DFT results

At the optB88-vdW//rev-vdW-DF2 level, the reaction SiH3N(CH3)2* → N(CH3)2* + SiH3* on Si-terminated tetragonal MoSi2(112) (remark: not checked against measurements) shows a ΔE_rxn (species adsorbed separately) of -0.54 eV.

According to rev-vdW-DF2 with HSE06 band edges, substitutional chromium on the germanium site (Cr_Ge) in zinc blende Ge₀.₅Si₀.₅ (chemical potentials referenced to the elemental phases) (remark: not checked against measurements) has an E_form (EF at midgap) of 2.30 eV and a thermodynamically stable charge state at EF = E_VBM + Eg/2 of 0.00 e.